mTASK gives CaMg14Hf in #123 a density of electronic states g(E) within roughly 0.4 eV on either side of the Fermi level of 0.445 states/eV per atom.